## Au$_2$Ag$_3$, (100) thin film, approx. thickness 10 Å, Zn instead of the outermost Ag
DFT (r2SCAN) results
work function φ: 4.79 eV

## monoclinic ScInGa$_2$N$_4$(0 1 0) (C2/m), film 4.7 angstroms in thickness
DFT (PBEsol) results
work function φ: 4.42 eV

## NbMnFeAl (F-43m), (110) surface, 8.3 Å film
TASK results
remark: doubtful
work function φ: 4.25 eV

## TaIr (Pmma), (100) surface, 13.7 Å film
mBEEF results
work function φ: 4.47 eV

## trigonal SnSiTe$_3$ (P$\bar{3}$1m), freestanding sheet, 1L
r²SCAN+rVV10 results
work function φ: 4.98 eV

## rhombohedral PtPd$_2$Te$_3$Se$_3$ (R3), freestanding sheet, 2-layer slab
r²SCAN+D3(BJ) results
remark: doubtful
work function φ: 4.47 eV

## rhombohedral SrAl(11$\bar{2}$0) (R$\bar{3}$m), film 4.5 angstroms in thickness
HSE03 results
work function φ: 2.87 eV

## rhombohedral In$_3$AlN$_4$(11$\bar{2}$0) (R$\bar{3}$m), film 8.0 angstroms in thickness
vdW-DF3-opt1 results
work function φ: 4.69 eV

## orthorhombic CaPdNiAl$_5$(1 0 0) (Imm2), film 9.8 angstroms in thickness
DFT (r2SCAN) results
work function φ: 4.12 eV

## hexagonal BaCaNi$_4$Ge$_2$(11$\bar{2}$0) (P$\bar{6}$m2), film 6.1 angstroms in thickness
r²SCAN+rVV10 results
work function φ: 3.31 eV

## La3RhAl3Ge2 (P-62m), (10-10) surface, 18.7 Å film
DFT (r2SCAN) results
work function φ: 2.60 eV

## hexagonal Nb$_4$AuAlC$_2$(11$\bar{2}$0) (P$\bar{6}$m2), film 7.8 angstroms in thickness
DFT (r2SCAN) results
work function φ: 3.69 eV

## tetragonal YbPb(1 1 0) (P4/mmm), film 12.5 angstroms in thickness
MVS results
work function φ: 3.41 eV

## NbWS3Se (P21/m), sheet, 2 layers
r²SCAN+D3(BJ) results
work function φ: 5.77 eV

## rhombohedral V$_3$AgS$_6$(11$\bar{2}$0) (R$\bar{3}$), film 5.5 angstroms in thickness
vdW-DF-cx results
work function φ: 5.38 eV

## YMnSiN (P4/nmm), (100) surface, 7.2 Å film
vdW-DF2 results
work function φ: 4.13 eV